- the gas-phase dissociation SiFCl2Br⁻ → SiCl2Br + F⁻: ωB97M-V//ωB97X-D3(BJ) (remark: not checked against measurements) dissociation energy D_0 4.02 eV
- gas-phase DEA reaction ReOCl + e⁻ → ReCl⁻ + O: CCSD(T)//ωB97X-D3(BJ) (remark: not checked against measurements; some of this molecule's thresholds have a large triples correction; includes a large, rough spin-orbit shift) thermochemical threshold at 0 K 4.90 eV